Simulation summary

orthorhombic PbSSeSn in No. 25, +3.6% shear, axes [100] and [010]; PET-OMat-S (machine-learned potential); E(ε) − E(0) 1.459 meV/atom; σ_shear 0.470 GPa
Cu2O in Pn-3m, -1.5% uniaxial strain along [001]; LDA+U; E(ε) − E(0) 0.101 meV/atom; uniaxial stress (+ tensile, − compressive) -0.162 GPa
monoclinic MgN₄Si₂Zn in No. 7, +2.4% strain along [010], no Poisson relaxation; PET-OMat-S (machine-learned potential); E(ε) − E(0) 6.171 meV/atom; uniaxial stress (+ tensile, − compressive) 7.664 GPa
AlN in Fm-3m, -1% biaxial strain in the (001) plane; PET-MAD-S 1.6+D3(BJ) (machine-learned potential); E(ε) − E(0) 2.384 meV/atom; mean in-plane stress (negative in compression) -4.861 GPa
AsGa, -1.6% equibiaxial strain in (001); GFN1-xTB (tight binding); E(ε) − E(0) 3.317 meV/atom; mean in-plane stress (negative in compression) -1.418 GPa
Cd3Zn3S5Se in P3m1, +1% uniaxial strain along [11-20]; PET-OMat-S (machine-learned potential); E(ε) − E(0) 0.456 meV/atom; uniaxial stress (+ tensile, − compressive) 0.610 GPa
monoclinic NbS₇SeW₃ in No. 6, -2% equibiaxial strain in (001); LDA; E(ε) − E(0) 13.42 meV/atom; mean in-plane stress (negative in compression) -6.438 GPa
SnSi2Ge3 in C222, +2% biaxial strain in the (001) plane, other dimensions held; GFN1-xTB (tight binding); E(ε) − E(0) 9.479 meV/atom; mean in-plane stress (negative in compression) 2.951 GPa
monoclinic C₆Hf₂NbTi₃ in No. 12, -3.6% biaxial (001) strain at constant perpendicular cell length; MACE-MPA-0 (machine-learned potential); E(ε) − E(0) 68.46 meV/atom; mean in-plane stress (negative in compression) -29.91 GPa
CdZnS2 in P3m1, +1% biaxial strain in the (0001) plane; PET-OMat-S (machine-learned potential); E(ε) − E(0) 1.536 meV/atom; mean in-plane stress (negative in compression) 1.040 GPa
trigonal Ga₂NP in No. 156, +1.5% equibiaxial strain in (0001); revPBE (remark: doubtful: it includes the strain energy of another functional's geometry); E(ε) − E(0) -0.541 meV/atom
trigonal Al₂GaN₃ in No. 164, +3.6% biaxial (101̄0) strain at constant perpendicular cell length; LDA; E(ε) − E(0) 42.95 meV/atom; mean in-plane stress (negative in compression) 20.82 GPa
In2Ga2P3As in Pmm2, +1% uniaxial strain along [100]; PET-OMAD-S (machine-learned potential); E(ε) − E(0) 0.659 meV/atom; uniaxial stress (+ tensile, − compressive) 0.906 GPa
rhombohedral BiSbTe₃ in No. 160, -2.25% biaxial (0001) strain at constant perpendicular cell length; PBE+D3(BJ); E(ε) − E(0) 10.59 meV/atom; mean in-plane stress (negative in compression) -2.435 GPa
rhombohedral CuGaInO₄ in No. 160, -2% axial strain in the [0001] direction; SevenNet-l3i5 (machine-learned potential); E(ε) − E(0) 1.089 meV/atom; uniaxial stress (+ tensile, − compressive) -1.572 GPa
rhombohedral CoMn₃Si₄ in No. 146, -1% axial strain in the [0001] direction; PET-OMat-S (machine-learned potential); E(ε) − E(0) 1.207 meV/atom; uniaxial stress (+ tensile, − compressive) -3.345 GPa
trigonal MgNSbSi in No. 156, +2% strain along [0001], no Poisson relaxation; SevenNet-0+D3(BJ) (machine-learned potential) (remark: doubtful: it relaxed to a cell whose proportions differ from the given one's by over 8%); E(ε) − E(0) 2.974 meV/atom; uniaxial stress (+ tensile, − compressive) 2.458 GPa
cubic AgAlCl₆K₂ in No. 225, +0.8% equibiaxial strain in (001); PBE; E(ε) − E(0) 0.423 meV/atom; mean in-plane stress (negative in compression) 0.316 GPa
orthorhombic Ag₃Sn, -1.6% equibiaxial strain in (001); PET-OMAD-S (machine-learned potential); E(ε) − E(0) 3.422 meV/atom; mean in-plane stress (negative in compression) -1.816 GPa
monoclinic CuITe₂ in No. 14, +6.75% shear, axes [001] and [010]; PET-OMat-S+D3(BJ) (machine-learned potential) (remark: doubtful: it relaxed to a cell whose proportions differ from the given one's by over 8%); E(ε) − E(0) 6.988 meV/atom; σ_shear 1.137 GPa
trigonal ordered In₀.₅Al₀.₅N in No. 156, -2% equibiaxial strain in (0001); PET-OMat-S (machine-learned potential); E(ε) − E(0) 10.51 meV/atom; mean in-plane stress (negative in compression) -6.498 GPa
Bi-IV in Cmce, +1.5% biaxial strain in the (100) plane; PBEsol (remark: doubtful); E(ε) − E(0) 3.340 meV/atom
tetragonal CoCu₂Ni in No. 99, -2.4% equibiaxial strain in (001); PET-OMat-S (machine-learned potential); E(ε) − E(0) 8.657 meV/atom; mean in-plane stress (negative in compression) -5.471 GPa
orthorhombic Al₂InLa₂Sb in No. 44, -1% equibiaxial strain in (001); PBE; E(ε) − E(0) 1.755 meV/atom; mean in-plane stress (negative in compression) -0.986 GPa
2H-MoTe₂ in No. 194, +4.5% biaxial (0001) strain at constant perpendicular cell length; rev-vdW-DF2; E(ε) − E(0) 45.12 meV/atom; mean in-plane stress (negative in compression) 5.892 GPa
hexagonal ordered W₀.₅Mo₀.₅Se₂ in No. 187, -0.8% equibiaxial strain in (0001); rev-vdW-DF2; E(ε) − E(0) 1.932 meV/atom; mean in-plane stress (negative in compression) -1.800 GPa
tetragonal AgMn₆N₂Zn in No. 123, +1.6% axial strain in the [100] direction; MACE-MPA-0 (machine-learned potential); E(ε) − E(0) 1.496 meV/atom; uniaxial stress (+ tensile, − compressive) 2.495 GPa
monoclinic ordered Ga₀.₅Al₁.₅O₃ in No. 6, +1.6% equibiaxial strain in (001); PBEsol; E(ε) − E(0) 7.328 meV/atom; mean in-plane stress (negative in compression) 7.845 GPa
α-Fe, +1.5% axial strain in the [110] direction; PET-OMat-S (machine-learned potential); E(ε) − E(0) 1.684 meV/atom; uniaxial stress (+ tensile, − compressive) 3.126 GPa
monoclinic OTi, -3% equibiaxial strain in (001); PET-MAD-S 1.6 (machine-learned potential); E(ε) − E(0) 26.62 meV/atom; mean in-plane stress (negative in compression) -13.98 GPa
monoclinic NbO₅Ta in No. 6, -0.75% axial strain in the [001] direction; CHGNet 0.3.0+D3(BJ) (machine-learned potential) (remark: doubtful); E(ε) − E(0) 0.294 meV/atom; uniaxial stress (+ tensile, − compressive) -0.852 GPa
InGaS3 in R3c, -3% biaxial strain in the (0001) plane; PBEsol; E(ε) − E(0) 20.82 meV/atom; mean in-plane stress (negative in compression) -5.798 GPa